Calculated properties

clean monoclinic HfO2(001) slab, surface O atom (bonded to 2 Hf, and to Si of the adsorbate; 0.1 Å above the adsorbate-free surface's top heavy atom) beside reacted SiF4 (split into F3Si (on Hf and O) and F (on Hf)), adsorbate coverage of 0.95 per nm² | r2SCAN on r2SCAN+rVV10 geometries (remark: the surface is metastable, as it has a lower form; other products may be lower) | Bader charge of O (ground state) -1.52 e | Bader charge of O (with the core hole, counting its charge) -0.87 e